First-principles data

Calculations on Ti3GaC (Pmmm) with DFT-r2SCAN yield a plasma frequency ωp of 2.91 eV, a √⟨v_F²⟩ of 2.90 ×10⁵ m/s, an interconnect figure of merit ρλ of 18.8 ×10⁻¹⁶ Ω m², a lowest plasma frequency ωp of 2.21 eV, a Drude plasma energy (maximum over directions) of 3.90 eV and a ρλ product along the best axis of 10.0 ×10⁻¹⁶ Ω m².
With DFT-r2SCAN, we obtain for Ca2Ni5Sb3 (Cmc21, No. 36) a plasma frequency ωp of 2.88 eV, a √⟨v_F²⟩ of 3.38 ×10⁵ m/s, an interconnect figure of merit ρλ of 20.9 ×10⁻¹⁶ Ω m², a lowest plasma frequency ωp of 1.53 eV, a Drude plasma energy (maximum over directions) of 4.28 eV and a ρλ product along the best axis of 9.91 ×10⁻¹⁶ Ω m².
With DFT-r2SCAN, we obtain for Ca2Pd3GaAl4 (P-4m2, No. 115) a plasma frequency ωp of 5.16 eV, a √⟨v_F²⟩ of 6.34 ×10⁵ m/s, an interconnect figure of merit ρλ of 12.5 ×10⁻¹⁶ Ω m², a lowest plasma frequency ωp of 3.47 eV, a Drude plasma energy (maximum over directions) of 5.82 eV and a ρλ product along the best axis of 9.81 ×10⁻¹⁶ Ω m².
Calculations on SrAu2InGa (I-4m2) with DFT-r2SCAN yield a plasma frequency ωp of 5.80 eV, a √⟨v_F²⟩ of 7.84 ×10⁵ m/s, an interconnect figure of merit ρλ of 12.2 ×10⁻¹⁶ Ω m², a lowest plasma frequency ωp of 4.80 eV, a Drude plasma energy (maximum over directions) of 6.23 eV and a ρλ product along the best axis of 10.6 ×10⁻¹⁶ Ω m².